Computed values

Compound  Space group  Case  Method  Remark  Result  expt.
trigonal Sc₂InN₃  P-3m1, No. 164  +1% [0001] uniaxial strain  GW (G0W0 from r2SCAN)  -  calculated smallest direct gap 3.251 eV  -
monoclinic ScYAl₂N₄  P2/m, No. 10  -  TM  -  calculated band gap 0.6 eV  -
cubic MgY₃O  Pm-3m, No. 221  lattice parameters set to MgSc₃O values  r2SCAN  without LO-TO splitting  highest zone-center phonon frequency 554 cm-1  -
hexagonal Zr₃Ir₂PdAl₃  P-62m, No. 189  -  PBEsol  without LO-TO splitting  highest zone-center phonon frequency 330 cm-1  -
InGaV2O8  C2/m  -  r2SCAN  -  static dielectric constant 10  -
cubic ScRuNiGa  F-43m, No. 216  -  r2SCAN  -  formation energy -0.6 eV/atom  -
rhombohedral Mg₃ZnSi₂O₈  R-3m, No. 166  -  HSE06  -  calculated band gap 5.7 eV  -
rhombohedral Ga₂O₃  R-3, No. 148  lattice parameters set to Al₂O₃ values  r2SCANh  -  calculated band gap 5.7 eV  unstrained Ga2O3 (monoclinic, C2/m): band gap 4.9 eV
monoclinic Mg₂Cd₃ZnO₆  C2, No. 5  -  SevenNet-l3i5 (machine-learned potential)  -  volume 18 Å³/atom  -
La6P2Se3S  C2  -  PBEsol  -  formation energy -2.0 eV/atom  -
hexagonal ZrNi₂Cu₃  P6/mmm, No. 191  -  r2SCAN+rVV10  -  formation energy -0.2 eV/atom  -
rhombohedral VMo₄  R-3m, No. 166  -  HSE06  -  lowest optical phonon at the zone centre (negative if imaginary) 220.4 cm⁻¹  -
rhombohedral MgZrN₂  R-3m, No. 166  under biaxial strain of -3% in the (0001) plane, other dimensions fixed  r2SCAN  -  calculated smallest direct gap 2.185 eV  -
rhombohedral In₂CoNiSb₂  R3m, No. 160  -0.5% biaxial strain parallel to (10-10)  PET-OMat-S (machine-learned potential)  -  energy relative to the unstrained cell 0.444 meV/atom; mean in-plane stress, positive in tension -0.697 GPa  -
inverse spinel Mg₂SnO₄  Imma, No. 74  -  PBEsol  without LO-TO splitting  highest zone-center phonon frequency 634 cm-1  -
monoclinic TiTe₂Se  P2₁/m, No. 11  -  LDA  -  density of states within about 0.4 eV of the Fermi level 0.301 states/eV per atom; highest zone-centre vibration of the computed cell 284.3 cm⁻¹  -